DFT results

[DFT (r2SCAN)] BSb (space group P4_2/mnm): hole effective mass (harmonic mean over directions) = 0.261 m₀